{"formula": "Pt_Ti in Ti5Si3(0001) (Si/Ti-terminated, site depth 1.1 Å)", "xc": "r2SCAN+rVV10 on rescaled rev-vdW-DF2 geometries", "remark": "the same calculation in rev-vdW-DF2 missed its lab check on pure metals; the slab may have a lower magnetic state", "E_f(Pt_Ti) with respect to solid Pt and Ti [eV]": 0.07, "energy change on moving the impurity to this site from an equivalent site 3.8 Å below the surface [eV]": -0.06}
{"formula": "In in place of one Si atom 3.4 Å below the Si/Ti-terminated TiSi(210) surface", "case": "axes b < c < a", "xc": "RPBE on rescaled rev-vdW-DF2 geometries", "remark": "the same calculation in rev-vdW-DF2 missed its lab check on pure metals", "substitution energy of In for Si (In referenced to gas-phase InH3 minus 3/2 H2, Si to solid Si) [eV]": 0.81, "energy change on moving the impurity to this site from an equivalent site 5.0 Å below the surface [eV]": 0.13}
{"formula": "Pd substituting for one Ta atom at a depth of 4.6 Å in Ta(110)", "xc": "BEEF-vdW on rescaled rev-vdW-DF2 geometries", "remark": "the same calculation in rev-vdW-DF2 missed its lab check on pure metals", "E_f(Pd_Ta) with respect to solid Pd and Ta [eV]": -0.63}
{"formula": "Nb_Si in δ-Ni2Si(100) (Ni termination, depth 0.6 Å)", "case": "axes b < a < c", "xc": "BEEF-vdW on rescaled rev-vdW-DF2 geometries", "remark": "the same calculation in rev-vdW-DF2 missed its lab check on pure metals; the clean slab may be magnetic", "E_f(Nb_Si) with respect to solid Nb and Si [eV]": 1.78}